Computed values

- rhombohedral ordered Ta$_{0.75}$Nb$_{0.25}$Te$_{2}$ (space group No. 166): r²SCAN+rVV10 states at Fermi level with spin-orbit coupling 0.62 per eV per atom
- monoclinic K1 Mn1 Pu1 Te3 (space group No. 11): r²SCAN+rVV10 electron mass (along b) 4.5 m_e
- monoclinic Ba3 Bi3 Pt1 (space group No. 12): r²SCAN+rVV10 mean Bader basin volume (Ba) 30.0 Å³, mean Bader basin volume (Pt) 30.0 Å³, mean Bader basin volume (Bi) 43.8 Å³
- orthorhombic Cr1 Mg1 N2 (space group No. 33): HSE06 computed least direct gap 0.82 eV
- rhombohedral Al8 Hf3 Y1 (space group No. 160): r2SCAN colour CIELAB (L*) 82, colour CIELAB (a*) -1, colour CIELAB (b*) 2, colour CIELAB (C*) 2
- rhombohedral Bi1 Br6 In2 Rb1 (space group No. 146): r²SCAN shifted to the HSE06 gap + spin-orbit coupling refractive index at long wavelengths 2.15, electronic permittivity 4.62, refractive index at 589 nm 2.33, birefringence at long wavelengths 0.028, birefringence at 589 nm 0.040, onset of direct absorption at 1 per μm 2.43 eV
- Ce4NbO10 (space group R-3m): r²SCAN+U nearest neighbours (Nb–O) 1.96 Å, nearest neighbours (Ce–O) 2.33 Å
- monoclinic Ag2 Au1 Cu2 Zn2 (space group No. 12): r2SCAN field gradient Vzz (Cu) -0.36 ×10²¹ V/m², field gradient's asymmetry (Cu) 0.57, quadrupole coupling size (Cu) 1.91 MHz, highest NQR line (Cu) 1.01 MHz, field gradient Vzz (Ag) 3.27 ×10²¹ V/m², field gradient's asymmetry (Ag) 0.25
- monoclinic Ag1 Au6 Y2 (space group No. 12): r2SCAN electrons per atom (filled shells, Y 4d) 2.3, band centre from the Fermi level (filled shells, Y 4d) -3.06 eV, electrons per atom (filled shells, Ag 4d) 9.9, band centre from the Fermi level (filled shells, Ag 4d) -4.39 eV, electrons per atom (filled shells, Au 5d) 9.7, band centre from the Fermi level (filled shells, Au 5d) -4.59 eV
- NaCmCl4 (space group P-1): r²SCAN+rVV10 volume 25 Å³/atom
- monoclinic Cr3 Mn1 V6 (space group No. 11): r2SCAN mean Bader charge (V) 0.37 e, mean Bader charge (Cr) -0.47 e, mean Bader charge (Mn) -0.80 e
- orthorhombic N3 Na1 Si2 (space group No. 36): r2SCAN distance to the next valence band 0.21 eV